Computed values

According to N12, VO (F-43m, #216) (remark: not the ground state) has a density of states N(E) averaged over approximately EF ± 0.4 eV of 0.992 states/eV per atom, a spin polarisation in the vicinity of the Fermi level of 55.46 % and a largest local magnetic moment (spin contribution) of 1.643 Bohr magnetons.